Compound & Symmetry & Functional & Result \\
\hline
TaFe$_4$Pd & F$\bar{4}$3m & r²SCAN & unscreened Drude plasma energy 3.03 eV; first (lowest) plasmon energy 10.13 eV; LSPR quality factor −ε′/ε″ (λ = 633 nm) 0.04; solar absorptance α$_s$ (opaque) 37 %; visible light transmittance of a 10 nm film 17 %; average interband contribution to Im(ε) in the 800–2500 nm range 61 \\
Mg$_4$Ga$_2$Bi & I$\bar{4}$m2 & r²SCAN & unscreened Drude plasma energy 3.66 eV; minimum unscreened ħω_p over polarizations 3.44 eV; first (lowest) plasmon energy 12.68 eV; LSPR quality factor −ε′/ε″ (λ = 633 nm) 0.24; solar absorptance α$_s$ (opaque) 33 %; visible light transmittance of a 10 nm film 17 % \\
ordered SrZn$_2$Sn$_{1.5}$Ge$_{0.5}$ & P$\bar{4}$m2 & r²SCAN & unscreened Drude plasma energy 4.81 eV; minimum unscreened ħω_p over polarizations 1.82 eV; first (lowest) plasmon energy 12.43 eV; solar absorptance α$_s$ (opaque) 43 %; visible light transmittance of a 10 nm film 16 %; width of the energy range where the principal components of Re ε differ in sign 0.43 eV \\
Pt$_9$In$_2$Al & P4/mmm & r²SCAN & unscreened Drude plasma energy 4.42 eV; minimum unscreened ħω_p over polarizations 3.84 eV; first (lowest) plasmon energy 22.97 eV; solar absorptance α$_s$ (opaque) 39 %; visible light transmittance of a 10 nm film 11 %; width of the energy range where the principal components of Re ε differ in sign 0.00 eV \\
MnFe$_4$B$_2$P & I4/mcm & r²SCAN & unscreened Drude plasma energy 3.61 eV; minimum unscreened ħω_p over polarizations 3.46 eV; LSPR quality factor −ε′/ε″ (λ = 633 nm) 0.03; solar absorptance α$_s$ (opaque) 43 %; visible light transmittance of a 10 nm film 25 %; average interband contribution to Im(ε) in the 800–2500 nm range 36 \\
Hf4GaGe & I422 & r²SCAN & unscreened Drude plasma energy 3.61 eV; minimum unscreened ħω_p over polarizations 3.04 eV; solar absorptance α$_s$ (opaque) 48 %; visible light transmittance of a 10 nm film 32 %; average interband contribution to Im(ε) in the 800–2500 nm range 25 \\
Ta$_3$VC$_2$As$_2$ & P3m1 & r²SCAN & unscreened Drude plasma energy 4.58 eV; minimum unscreened ħω_p over polarizations 4.45 eV; first (lowest) plasmon energy 22.30 eV; solar absorptance α$_s$ (opaque) 44 %; visible light transmittance of a 10 nm film 23 %; width of the energy range where the principal components of Re ε differ in sign 0.00 eV \\
Y$_3$Rh$_7$P$_4$ & C2/m & r²SCAN & unscreened Drude plasma energy 2.81 eV; minimum unscreened ħω_p over polarizations 2.54 eV; first (lowest) plasmon energy 18.41 eV; solar absorptance α$_s$ (opaque) 47 %; visible light transmittance of a 10 nm film 24 %; width of the energy range where the principal components of Re ε differ in sign 0.00 eV \\
MoMnSb & F$\bar{4}$3m & r²SCAN & unscreened Drude plasma energy 2.13 eV; first (lowest) plasmon energy 8.96 eV; solar absorptance α$_s$ (opaque) 44 %; visible light transmittance of a 10 nm film 22 %; average interband contribution to Im(ε) in the 800–2500 nm range 39 \\
Rh$_5$IrZn$_6$ & Cmmm & r²SCAN & unscreened Drude plasma energy 6.97 eV; minimum unscreened ħω_p over polarizations 6.88 eV; first (lowest) plasmon energy 19.35 eV; LSPR quality factor −ε′/ε″ (λ = 633 nm) 0.13; solar absorptance α$_s$ (opaque) 34 %; visible light transmittance of a 10 nm film 34 % \\
Rh$_8$PdPt$_2$ & C2/m & r²SCAN & unscreened Drude plasma energy 6.93 eV; minimum unscreened ħω_p over polarizations 6.52 eV; first (lowest) plasmon energy 8.56 eV; LSPR quality factor −ε′/ε″ (λ = 633 nm) 1.2; solar absorptance α$_s$ (opaque) 16 %; visible light transmittance of a 10 nm film 12 % \\
MgPd$_5$Au$_6$ & Immm & r²SCAN & unscreened Drude plasma energy 5.53 eV; minimum unscreened ħω_p over polarizations 5.09 eV; LSPR quality factor −ε′/ε″ (λ = 633 nm) 0.42; solar absorptance α$_s$ (opaque) 35 %; visible light transmittance of a 10 nm film 29 %; width of the energy range where the principal components of Re ε differ in sign 0.00 eV \\
YbPtAl & Pnma & r²SCAN & unscreened Drude plasma energy 3.15 eV; minimum unscreened ħω_p over polarizations 2.02 eV; first (lowest) plasmon energy 15.42 eV; LSPR quality factor −ε′/ε″ (λ = 633 nm) 0.45; solar absorptance α$_s$ (opaque) 38 %; visible light transmittance of a 10 nm film 33 % \\
La$_5$Ni$_2$Ga & I4/mcm & r²SCAN & unscreened Drude plasma energy 2.10 eV; minimum unscreened ħω_p over polarizations 2.01 eV; first (lowest) plasmon energy 11.10 eV; LSPR quality factor −ε′/ε″ (λ = 633 nm) 0.37; solar absorptance α$_s$ (opaque) 34 %; visible light transmittance of a 10 nm film 21 % \\
Ta4Ni2C & Fd-3m & r²SCAN & unscreened Drude plasma energy 1.84 eV; first (lowest) plasmon energy 21.34 eV; solar absorptance α$_s$ (opaque) 46 %; visible light transmittance of a 10 nm film 21 %; average interband contribution to Im(ε) in the 800–2500 nm range 36 \\
MgAlB$_{14}$ & Imma & r²SCAN & unscreened Drude plasma energy 2.75 eV; minimum unscreened ħω_p over polarizations 2.19 eV; solar absorptance α$_s$ (opaque) 70 %; visible light transmittance of a 10 nm film 73 %; width of the energy range where the principal components of Re ε differ in sign 0.21 eV; average interband contribution to Im(ε) in the 800–2500 nm range 5.5 \\
HfAu$_8$Zn$_2$ & C2/m & r²SCAN & unscreened Drude plasma energy 4.52 eV; minimum unscreened ħω_p over polarizations 3.93 eV; LSPR quality factor −ε′/ε″ (λ = 633 nm) 0.41; solar absorptance α$_s$ (opaque) 35 %; visible light transmittance of a 10 nm film 19 %; width of the energy range where the principal components of Re ε differ in sign 0.00 eV \\
Sc$_3$Pt$_2$Ga$_9$ & Immm & r²SCAN & unscreened Drude plasma energy 3.87 eV; minimum unscreened ħω_p over polarizations 2.53 eV; first (lowest) plasmon energy 15.07 eV; solar absorptance α$_s$ (opaque) 42 %; visible light transmittance of a 10 nm film 17 %; width of the energy range where the principal components of Re ε differ in sign 0.00 eV \\
NbRh2 & Cmmm & r²SCAN & unscreened Drude plasma energy 4.15 eV; minimum unscreened ħω_p over polarizations 3.52 eV; first (lowest) plasmon energy 9.83 eV; solar absorptance α$_s$ (opaque) 36 %; visible light transmittance of a 10 nm film 10 %; width of the energy range where the principal components of Re ε differ in sign 0.00 eV \\
Mg$_8$PtAu$_2$ & C2/m & r²SCAN & unscreened Drude plasma energy 6.17 eV; minimum unscreened ħω_p over polarizations 5.41 eV; first (lowest) plasmon energy 10.27 eV; LSPR quality factor −ε′/ε″ (λ = 633 nm) 0.69; solar absorptance α$_s$ (opaque) 23 %; visible light transmittance of a 10 nm film 23 % \\
Sc2ZnB6 & Pbam, orthorhombic & r²SCAN & unscreened Drude plasma energy 3.63 eV; minimum unscreened ħω_p over polarizations 2.31 eV; first (lowest) plasmon energy 19.80 eV; solar absorptance α$_s$ (opaque) 50 %; visible light transmittance of a 10 nm film 36 %; width of the energy range where the principal components of Re ε differ in sign 0.00 eV \\
MgZr$_3$N & Pm$\bar{3}$m & r²SCAN & unscreened Drude plasma energy 3.72 eV; first (lowest) plasmon energy 13.16 eV; solar absorptance α$_s$ (opaque) 46 %; visible light transmittance of a 10 nm film 24 %; average interband contribution to Im(ε) in the 800–2500 nm range 27 \\
KThPt$_2$Sb$_2$ & P$\bar{3}$m1 & r2SCAN+rVV10 & unscreened Drude plasma energy 3.21 eV; minimum unscreened ħω_p over polarizations 0.46 eV; first (lowest) plasmon energy 12.57 eV; LSPR quality factor −ε′/ε″ (λ = 633 nm) 0.16; solar absorptance α$_s$ (opaque) 56 %; visible light transmittance of a 10 nm film 53 % \\
Hf$_6$NiBi$_2$ & P$\bar{6}$2m & r²SCAN & unscreened Drude plasma energy 3.27 eV; minimum unscreened ħω_p over polarizations 1.51 eV; first (lowest) plasmon energy 17.85 eV; solar absorptance α$_s$ (opaque) 47 %; visible light transmittance of a 10 nm film 26 %; width of the energy range where the principal components of Re ε differ in sign 0.17 eV \\
RuRh2Pt & R-3m & r²SCAN & unscreened Drude plasma energy 8.16 eV; minimum unscreened ħω_p over polarizations 6.29 eV; LSPR quality factor −ε′/ε″ (λ = 633 nm) 1.0; solar absorptance α$_s$ (opaque) 17 %; visible light transmittance of a 10 nm film 10 %; width of the energy range where the principal components of Re ε differ in sign 0.00 eV \\
V2NiPd & P4/mmm & r²SCAN & unscreened Drude plasma energy 4.41 eV; minimum unscreened ħω_p over polarizations 4.06 eV; first (lowest) plasmon energy 11.45 eV; solar absorptance α$_s$ (opaque) 38 %; visible light transmittance of a 10 nm film 15 %; width of the energy range where the principal components of Re ε differ in sign 0.00 eV \\
CuAu6In & P4/mmm & r²SCAN & unscreened Drude plasma energy 7.90 eV; minimum unscreened ħω_p over polarizations 7.78 eV; LSPR quality factor −ε′/ε″ (λ = 633 nm) 2.3; solar absorptance α$_s$ (opaque) 22 %; visible light transmittance of a 10 nm film 46 %; width of the energy range where the principal components of Re ε differ in sign 0.00 eV \\
Ba$_2$AuSn$_3$ & Fmmm & r²SCAN & unscreened Drude plasma energy 1.61 eV; minimum unscreened ħω_p over polarizations 1.05 eV; first (lowest) plasmon energy 10.55 eV; solar absorptance α$_s$ (opaque) 54 %; visible light transmittance of a 10 nm film 33 %; width of the energy range where the principal components of Re ε differ in sign 0.00 eV \\
Pt$_4$AuIn & P2$_1$/m & r²SCAN & unscreened Drude plasma energy 5.11 eV; minimum unscreened ħω_p over polarizations 4.52 eV; first (lowest) plasmon energy 23.00 eV; LSPR quality factor −ε′/ε″ (λ = 633 nm) 0.52; solar absorptance α$_s$ (opaque) 32 %; visible light transmittance of a 10 nm film 24 % \\
Sc$_4$SbSe$_2$S & P2/m & r²SCAN & unscreened Drude plasma energy 3.56 eV; minimum unscreened ħω_p over polarizations 3.00 eV; first (lowest) plasmon energy 17.72 eV; solar absorptance α$_s$ (opaque) 53 %; visible light transmittance of a 10 nm film 54 %; width of the energy range where the principal components of Re ε differ in sign 0.21 eV \\
CaLaGaAl & F$\bar{4}$3m & r²SCAN & unscreened Drude plasma energy 4.58 eV; first (lowest) plasmon energy 12.28 eV; solar absorptance α$_s$ (opaque) 39 %; visible light transmittance of a 10 nm film 14 %; average interband contribution to Im(ε) in the 800–2500 nm range 17 \\
CaCu$_2$In$_2$ & C2/m & r²SCAN & unscreened Drude plasma energy 5.69 eV; minimum unscreened ħω_p over polarizations 5.38 eV; first (lowest) plasmon energy 11.29 eV; LSPR quality factor −ε′/ε″ (λ = 633 nm) 0.83; solar absorptance α$_s$ (opaque) 33 %; visible light transmittance of a 10 nm film 37 % \\